Simulation summary

| Formula | Symmetry | Case | Theory | Remark | Formation energy [eV] |
|---|---|---|---|---|---|
| ordered Ta$_{0.5}$Nb$_{0.5}$P | Cm | Ta$_{\mathrm{i}}^{0}$, 36-atom supercell, referenced to the pure elements | PBEsol | - | 6.01 |
| 3R-GaSe | - | H$_{\mathrm{i}}^{0}$, Ga-rich limit, 28-atom supercell | PBE+D3(BJ) | - | 1.54 |
| ordered InP$_{0.5}$As$_{0.25}$Sb$_{0.25}$ | Pmm2 | P$_{\mathrm{In}}^{0}$ (next to 1 As, 2 P and 1 Sb), 32-atom supercell, referenced to the pure elements | r2SCAN | - | 2.45 |
| MgHgS2 | R3m | neutral Mg vacancy, 28-atom cell, from the pure elements | PBE | - | 5.39 |
| zinc-blende ZnSe | F-43m | v$_{\mathrm{Se}}^{0}$, Zn-rich limit, 32-atom supercell | RPBE | doubtful: it includes the strain energy of another functional's geometry | 1.42 |
| NiAs-type AlAs | P63/mmc | neutral Al interstitial, 72-atom cell, As-rich | PBE | doubtful: it includes the strain energy of another functional's geometry | 1.74 |
| SnW$_2$MoS$_8$ | P3m1 | S$_{\mathrm{W}}^{0}$ (site 1 of 2), 36-atom supercell, referenced to the pure elements | r2SCAN | doubtful: it includes the strain energy of another functional's geometry | 5.59 |
| Ni$_6$InAs | P4/mmm | In$_{\mathrm{As}}^{0}$, 32-atom supercell, referenced to the pure elements | MACE-MPA-0 (machine-learned potential) | - | 0.67 |
| InGaAlP$_3$ | Imm2 | v$_{\mathrm{P}}^{0}$ (next to 2 Al and 2 Ga), 30-atom supercell, referenced to the pure elements | PET-OMat-S+D3(BJ) (machine-learned potential) | - | 3.62 |
| AgTaO3 | R-3c | neutral H interstitial, 30-atom cell, from the pure elements | PBE | - | 0.88 |
| InSbTe3 | R3m | neutral Te-on-In antisite, 35-atom cell, from the pure elements | PBE+D3(BJ) | - | 0.82 |
| ordered Ga$_{0.5}$Al$_{0.5}$N | R3m | Ga$_{\mathrm{Al}}^{0}$, 28-atom supercell, referenced to the pure elements | PBEsol | - | 1.72 |
| Ta$_2$NbN$_3$ | P-62c | Ta$_{\mathrm{Nb}}^{0}$, 36-atom supercell, referenced to the pure elements | MACE-MPA-0 (machine-learned potential) | - | -0.16 |
| InGa4Al2Sb7 | P1 | neutral Sb vacancy (site 2 of 7), 28-atom cell, from the pure elements | PBE | - | 2.14 |
| NaCl-type GdSb | - | v$_{\mathrm{Sb}}^{0}$, Sb-rich limit, 32-atom supercell | PET-OMat-S (machine-learned potential) | - | 2.72 |
| Ga$_2$TiO$_5$ | C2/c | v$_{\mathrm{Ga}}^{0}$, 32-atom supercell, referenced to the pure elements | SevenNet-l3i5 (machine-learned potential) | - | 8.02 |
| ordered Si$_{0.5}$Ge$_{2.5}$N$_4$ | Pm | v$_{\mathrm{N}}^{0}$ (site 4 of 8), 28-atom supercell, referenced to the pure elements | LDA | - | 2.87 |
| TlInN$_2$ | P3m1 | N$_{\mathrm{i}}^{0}$, 32-atom supercell, referenced to the pure elements | PET-OMat-S (machine-learned potential) | - | 2.70 |
| B1 LuS | - | v$_{\mathrm{Lu}}^{0}$, Lu-rich limit, 32-atom supercell | SevenNet-l3i5 (machine-learned potential) | - | 0.64 |
| Ge$_6$TeSe$_5$ | Cm | v$_{\mathrm{Ge}}^{0}$ (site 4 of 4), 36-atom supercell, referenced to the pure elements | PBE+rVV10L | doubtful: it includes the strain energy of another functional's geometry | 0.59 |
| ZrCl3 | P63/mcm | neutral Zr vacancy, 24-atom cell, Cl-rich | rev-vdW-DF2 | - | -6.52 |
| ordered Ge$_{0.1}$Si$_{0.9}$ | Cm | Si$_{\mathrm{i}}^{0}$, Si-rich limit, 30-atom supercell | PBEsol | - | 3.28 |
| ordered W$_{0.5}$Mo$_{0.5}$Se$_2$ | P-6m2 | W$_{\mathrm{Mo}}^{0}$, 24-atom supercell, referenced to the pure elements | rev-vdW-DF2 | doubtful: it includes the strain energy of another functional's geometry | 0.38 |
| BaZn$_2$P$_2$ | I4/mmm | v$_{\mathrm{Zn}}^{0}$, 25-atom supercell, referenced to the pure elements | PET-OMat-S (machine-learned potential) | - | 1.71 |